{"formula": "OH adsorbate on Ir(111)", "xc": "rev-vdW-DF2", "shortest O–Ir bond length between adsorbate and surface [Å]": 2.15, "intra-adsorbate O–H bond length [Å]": 0.98}